Within r2SCAN+rVV10, a surface Al atom (bonded to 3 O, and to S of the adsorbate; level with the adsorbate-free surface's top heavy atom) beside reacted H2S (split into SH (on Al) and H (on O)) on bare amorphous Al2O3 (coverage 0.90 per nm²) (remark: one small patch, and a learned potential made the glass; other products may be lower) is found to have a shortest Al–O bond length of 1.71 angstrom, a longest Al–O bond length of 1.83 angstrom and an aluminum–sulfur bond distance to the adsorbate of 2.21 angstrom.